{"compound": "Sc₂Se₃", "space_group": "No. 162", "method": "DFT-r2SCAN", "calculated density [g/cm^3]": 4.46, "E_compound − E_competing phases [meV atom⁻¹]": 46, "cohesion energy [eV per atom]": 5.05, "experiment": "Sc2Se3 (Fddd): cohesive energy = 4.91 eV per atom (heats of formation); Sc2Se3 (Sc2S3 type, orthorhombic, Fddd): density = 4.55 g/cm³ (298 K)"}
{"compound": "AgFeSe₂", "space_group": "No. 115", "method": "r²SCAN+rVV10", "electron effective mass [m0]": 2.29}
{"compound": "AlCr₃N₄", "space_group": "No. 221", "method": "DFT-r2SCAN", "magnetization M [μB per atom]": 0.0}
{"compound": "NiIrZn2", "space_group": "Fm-3m", "method": "DFT-PBEsol", "electrical resistivity due to phonon scattering at 300 K along the least resistive direction [μΩ-cm]": 4.35, "resistivity anisotropy ρ_max/ρ_min": 1.00, "electron-phonon resistivity at 77 K in the Ziman approximation [μΩ-cm]": 0.81, "temperature coefficient of the phonon-limited resistivity at 300 K [% per K]": 0.35, "τ_Drude(300 K) [fs]": 35.6, "PBEsol plasma energy [eV]": 5.62}
{"compound": "CaTaO₂N", "space_group": "No. 9", "method": "DFT-r2SCAN", "ΔEf [eV per atom]": -2.7}
{"compound": "SrMg₂WN₄", "space_group": "No. 121", "method": "DFT-HSE06", "theoretical direct band gap [eV]": 4.10}
{"compound": "LiMoO3", "space_group": "Pnma", "method": "DFT-PBEsol", "ΔEf [eV per atom]": -2.1}
{"compound": "Li₂NbSbO₆", "space_group": "No. 5", "method": "DD-r²SCANH with spin-orbit coupling", "theoretical band gap [eV]": 5.6}